crystal & symmetry & method & result \\
\hline
Y2Pt4Ga3Al & P-4m2 & DFT-r2SCAN & CIE 1976 lightness 79; CIELAB red-green coordinate a* -1; b* coordinate in CIELAB colour space 17; CIELAB chroma 17 \\
C20H18OS & P21 & DFT-r2SCAN & E_g (r2SCAN, no SOC) 2.82 eV \\